DFT results

Compound; Case; Theory; Remark; IIR per cell (in-plane, x + y) [km/mol]
hydroxylated α-cristobalite SiO2(101) (single silanols, 4.9 OH/nm²); "band of the C-C stretch of CH3 bonded to C (mixed with the C-C stretch of CH2 bonded to C and Si; one mode per cell) at the reacting site after the step O-H* + Si(nPr)Cl3 → O-Si(nPr)Cl2* + HCl, 1.6 nm² supercell"; PBEsol; "not checked against measurements; the product may have lower forms; rough, from few k-points"; 13